Simulation summary

Compound & Functional & Remark & E_seg relative to the most stable bulk Al site (negative = bound) [eV] \\
\hline
O diffusion along the Σ3 (111)[1-10] symmetric tilt grain boundary in fcc Al & RPBE & the same calculation in r2SCAN missed its lab check & 0.00 \\